1. monoclinic HfO2 [P21/c], Rh on Hf's site, charge +2, spin 3/2, about C1 symmetry, nucleus: O with 3 Hf at 2.05 to 2.12 Å, 5.18 Å from the atom with the most spin: HSE06 hybrid DFT (remark: a lower, rearranged state exists) principal ¹⁷O hyperfine value (smallest in size) 0.52 MHz, principal ¹⁷O hyperfine value (middle in size) 0.85 MHz, principal ¹⁷O hyperfine value (largest in size) -13.5 MHz, core-polarization part of the isotropic ¹⁷O hyperfine coupling 4.04 MHz
2. monoclinic ZrO2 [P21/c], La on Zr's site next to N on O's site, charge -1, spin 1/2, on the O site with 4 Zr at a mean 2.21 Å, about C1 symmetry, nucleus: O with 4 Zr at 2.12 to 2.36 Å, 2.6 Å from the atom with the most spin: HSE06 hybrid DFT (remark: this charge is never the stable one) principal ¹⁷O hyperfine value (smallest in size) -8.71 MHz, principal ¹⁷O hyperfine value (middle in size) -8.82 MHz, principal ¹⁷O hyperfine value (largest in size) -25.6 MHz, core-polarization part of the isotropic ¹⁷O hyperfine coupling 4.33 MHz
3. indium gallium zinc oxide [P2/m, monoclinic], defect pair of substitutional Mg on the Zn site and substitutional W on the In site, Ga and Zn ordered in rows, charge +2, spin 1/2, on the In site with 6 O at a mean 2.19 Å, about C1 symmetry, nucleus: O with 1 W at 2.01 Å, 1 Zn at 2.06 Å and 2 In at 2.22 to 2.24 Å, 2.01 Å from the atom with the most spin, the lower in isotropic coupling's size of 2 such: HSE06 hybrid DFT (remark: sensitive to the k-mesh) principal ¹⁷O hyperfine value (smallest in size) 1.53 MHz, principal ¹⁷O hyperfine value (middle in size) 2.00 MHz, principal ¹⁷O hyperfine value (largest in size) -13.7 MHz, core-polarization part of the isotropic ¹⁷O hyperfine coupling 2.11 MHz
4. θ-Al2O3 [C2/m], Mg on Al's site next to N on O's site, charge +1, spin 1/2, on the O site with 3 Al at a mean 1.83 Å and the Al site with 6 O at a mean 1.93 Å, about C1 symmetry, nucleus: O with 3 Al at 1.78 to 2.02 Å and 1 Mg at 2.02 Å, 3.08 Å from the atom with the most spin: HSE06 hybrid DFT principal ¹⁷O hyperfine value (smallest in size) -0.87 MHz, principal ¹⁷O hyperfine value (middle in size) -0.93 MHz, principal ¹⁷O hyperfine value (largest in size) -6.62 MHz, core-polarization part of the isotropic ¹⁷O hyperfine coupling 1.35 MHz
5. monoclinic gallium sesquioxide, defect pair of substitutional Be on the Ga site and substitutional In on the Ga site, charge 0, spin 1/2, on the Ga site with 4 O at a mean 1.84 Å and the Ga site with 6 O at a mean 2.00 Å, about C1 symmetry, nucleus: O with 3 Ga at 1.83 to 1.95 Å, 2.96 Å from the atom with the most spin: HSE06 hybrid DFT principal ¹⁷O hyperfine value (smallest in size) -0.06 MHz, principal ¹⁷O hyperfine value (middle in size) -0.19 MHz, principal ¹⁷O hyperfine value (largest in size) -9.79 MHz, core-polarization part of the isotropic ¹⁷O hyperfine coupling 2.43 MHz
6. hafnium zirconate [Pc, monoclinic], defect pair of substitutional La on the Zr site and substitutional N on the O site, polar orthorhombic phase, Hf and Zr in alternate (001) planes, charge +1, spin 1/2, on the O site with 2 Hf and 2 Zr at a mean 2.19 Å, about C1 symmetry, nucleus: O with 2 Zr at 2.12 to 2.27 Å and 2 Hf at 2.13 to 2.36 Å, 2.67 Å from the atom with the most spin: HSE06 hybrid DFT principal ¹⁷O hyperfine value (smallest in size) -0.12 MHz, principal ¹⁷O hyperfine value (middle in size) -0.20 MHz, principal ¹⁷O hyperfine value (largest in size) -7.89 MHz, core-polarization part of the isotropic ¹⁷O hyperfine coupling 1.85 MHz
7. tetragonal strontium titanium trioxide, substitutional Os on the Ti site, charge +3, spin 1/2, about C1 symmetry, nucleus: O with 2 Ti at 1.89 to 2.02 Å and 4 Sr at 2.74 to 2.78 Å, 4.35 Å from the atom with the most spin: HSE06 hybrid DFT (remark: some of the distortion may be the host's own) principal ¹⁷O hyperfine value (smallest in size) 0.05 MHz, principal ¹⁷O hyperfine value (middle in size) 0.05 MHz, principal ¹⁷O hyperfine value (largest in size) -3.64 MHz, core-polarization part of the isotropic ¹⁷O hyperfine coupling 0.96 MHz
8. MgO [Fm-3m], F on O's site next to Ti on Mg's site, charge +1, spin 1, about C4v symmetry, nucleus: O with 6 Mg at 2.09 to 2.11 Å, 4.69 Å from the atom with the most spin, mean of 4 alike: HSE06 hybrid DFT principal ¹⁷O hyperfine value (smallest in size) -0.13 MHz, principal ¹⁷O hyperfine value (middle in size) -0.15 MHz, principal ¹⁷O hyperfine value (largest in size) -0.51 MHz, core-polarization part of the isotropic ¹⁷O hyperfine coupling 0.02 MHz
9. B4 zinc monoxide, defect pair of substitutional Cu on the Zn site and substitutional Si on the Zn site, charge +2, spin 1/2, about C1 symmetry, nucleus: O with 1 Si at 1.64 Å and 2 Zn at 2.07 to 2.09 Å, 2.51 Å from the atom with the most spin: HSE06 hybrid DFT principal ¹⁷O hyperfine value (smallest in size) 1.51 MHz, principal ¹⁷O hyperfine value (middle in size) 2.33 MHz, principal ¹⁷O hyperfine value (largest in size) 2.67 MHz, core-polarization part of the isotropic ¹⁷O hyperfine coupling -0.04 MHz
10. low quartz (silicon(IV) oxide), defect pair of substitutional Mg on the Si site and substitutional S on the O site, charge +1, spin 1/2, about C1 symmetry, nucleus: O with 1 Si at 1.59 Å and 1 Mg at 1.86 Å, 2.53 Å from the atom with the most spin: HSE06 hybrid DFT (remark: this charge is never the stable one) principal ¹⁷O hyperfine value (smallest in size) -27.0 MHz, principal ¹⁷O hyperfine value (middle in size) -27.4 MHz, principal ¹⁷O hyperfine value (largest in size) -86.7 MHz, core-polarization part of the isotropic ¹⁷O hyperfine coupling 16.0 MHz
11. rutile GeO2 [P42/mnm], Os on Ge's site, charge +1, spin 3/2, about D2h symmetry, nucleus: O with 3 Ge at 1.88 to 1.91 Å, 3.45 Å from the atom with the most spin, mean of 4 alike: HSE06 hybrid DFT (remark: the ground state is unsure) principal ¹⁷O hyperfine value (smallest in size) -2.14 MHz, principal ¹⁷O hyperfine value (middle in size) -2.33 MHz, principal ¹⁷O hyperfine value (largest in size) -3.78 MHz, core-polarization part of the isotropic ¹⁷O hyperfine coupling 0.45 MHz
12. rutile (titanium(IV) oxide), substitutional Os on the Ti site, charge +3, spin 1/2, about D2h symmetry, nucleus: O with 3 Ti at 1.93 to 2.00 Å, 3.5 Å from the atom with the most spin, mean of 4 alike: HSE06 hybrid DFT principal ¹⁷O hyperfine value (smallest in size) 0.55 MHz, principal ¹⁷O hyperfine value (middle in size) 0.59 MHz, principal ¹⁷O hyperfine value (largest in size) -1.53 MHz, core-polarization part of the isotropic ¹⁷O hyperfine coupling 0.41 MHz